First-principles data

Q: What does HSE06-D3(BJ)//r2SCAN+rVV10 give for the reaction O-H* + O-SiF3* → (O)2SiF2* + HF (later ligand exchange; following O-H* + SiF4 → O-SiF3* + HF; the grafted Si is bonded to one O of the surface) on amorphous SiO$_{2}$ with a surface OH concentration of 4.1 per nm² (surface cell area 1.45 nm²) (remark: not checked against measurements; one patch of a glass that a learned potential made)?
A: The E$_{rxn}$ to fully separated products is 0.74 eV, the reaction energy with products still adsorbed is 0.40 eV and the desorption energy of the gaseous product is 0.34 eV.

Q: What does BEEF-vdW on rev-vdW-DF2 geometries give for an ordered monolayer of the amine C10H6F17N (R-NH2 → RNH2*, R = 1H,1H,2H,2H-perfluorodecyl) on bare (10$\bar{1}$0) surface of AlN (2-molecule cell, 2.59 molecules/nm²) (remark: this kind of calculation missed its lab check; such changes were mostly too negative; protons moved, so the layer isn't quite the equation's product)?
A: The work function change upon coating (vacuum level shift, no band bending) is -0.47 eV.

Task: estimate the HSE06 on r2SCAN+rVV10 geometries result for La-doped antipolar orthorhombic Pbca ZrO$_{2}$ with 6.25% La on the cation sites and 1.56% charge-compensating O vacancies on the O sites (lattice-matched to the polar phase's (001) plane under +3% biaxial strain, own minimum-energy orientation, cation disorder from a single Zr$_{30}$La$_{2}$O$_{63}$ SQS) (remark: not checked against measurements).
Answer: E$_{HOMO}$ − E$_{HOMO}$(polar Pca2_1 film), anion-aligned 0.01 eV and CBO with respect to the polar Pca21 film, aligned at the anions 0.27 eV

Q: What does HISS give for V_O near the Al$_{2}$O$_{3}$/Al$_{0.25}$Ga$_{0.75}$N(0001) interface (0.8 Å into the amorphous Al2O3 from interface 1, the Ga face, (0001), of Al0.25Ga0.75N against Al2O3, at a site bonded to 2 Al + 1 Ga, Fermi level at the VBM of Al0.25Ga0.75N, against O2 molecules) (remark: one site in one model; a lower structure may be missing; not checked against measurements)?
A: The formation energy, charge state +2 is 0.34 eV.

Q: What does HSE06 give for a boron atom occupying an arsenic lattice site in luzonite-type AlGa$_{3}$As$_{4}$ (ordered phase of the alloy) (remark: a further charge may be stable)?
A: The highest stable charge state is 0.00 e and the lower limit of the stable charge states is -2 e.

Task: estimate the LAK ΔSCF on r2SCAN geometries result for an In atom (neighbours O at 2.05, 2.08, 2.16, 2.26 and 2.35 Å; nearest metal In at 3.18 Å; 2.38 Å from the defect) at an O vacancy (charge +2; the missing O was bonded to 2 In and 1 Ga; nearest metals In at 2.3 Å, In at 2.4 Å, Ga at 3.3 Å, In at 3.4 Å and In at 3.6 Å) in amorphous In-Ga-O with In:Ga = 1:1 (remark: not checked against measurements; a learned potential made the glass; without the cell's charged background, about 0.2 eV higher per unit of positive charge).
Answer: In 3d core-level binding energy shift relative to the In average in the defect-free film 0.69 eV

Q: What does optB88-vdW on rev-vdW-DF2 geometries give for an ordered monolayer of the alkyne C14H26 (Si-H* + R-C≡CH → Si-CH=CHR*, R = dodecyl) on H–Si(110) (one H on each surface Si) (2-molecule cell, 4.79 molecules/nm²) (remark: not checked against measurements)?
A: The per-molecule reaction energy ΔE$_{r}$ (from the uncoated surface and gaseous reactant, ΔE$_{r}$ < 0 favorable) is -3.34 eV.

Q: What does PBEsol give for a defect pair of interstitial fluorine and a copper vacancy in CuAl$_{2}$ (copper dialuminide) (I4/mcm) (in a hole beside the vacant site) (remark: not checked against measurements)?
A: The formation energy relative to that of another arrangement of the same pair is -0.09 eV, the relative formation energy of F (most stable site = 0) under extreme Cu-rich conditions, at which a native defect forms at no energy cost is 1.41 eV, the relative formation energy of F (most stable site = 0) under extreme Al-rich conditions, at which a native defect forms at no energy cost is 0.52 eV and the defect formation energy relative to the lowest-energy F site, with chemical potentials halfway between their extremes is 0.97 eV.